Simulation summary

crystal & system & theory & remark & result \\
\hline
single Ta atom on S-deficient freestanding monolayer 1H-MoS2, two neighbouring S atoms removed from the top surface & - & rev-vdW-DF2 on r2SCAN+rVV10 geometries & the same calculation in r2SCAN+rVV10 missed its lab check & transition-state energy for penetration relative to the free atom -3.99 eV; relative energy of the pass-through transition state (zero: adatom on pristine sheet) -0.82 eV \\
monoclinic Ga2O3 & V_O-N_O, charge +2, spin 1/2, on the O site with 4 Ga at a mean 2.01 Å and the O site with 3 Ga at a mean 1.87 Å, about C1 symmetry, nucleus: Ga with 4 O at 1.83 to 1.87 Å, 3.33 Å from the atom with the most spin & HSE06 & - & ⁶⁹Ga quadrupole coupling constant -16.9 MHz; η_EFG 0.66; Voronoi spin population of the atom -0.001 electrons; integrated p spin density inside the atomic PAW sphere -0.001 electrons \\